{"formula": "W2S3Se", "sg": "P-6m2", "case": "P-6m2 atomic arrangement with 20% mixed pairs", "xc": "GFN1-xTB (tight binding)", "volume per atom [Å3/atom]": 17.4}
{"formula": "RuRh", "sg": "C2", "case": "at 4 GPa", "xc": "PET-OMAD-S (machine-learned potential)", "volume per atom [Å3/atom]": 13.2}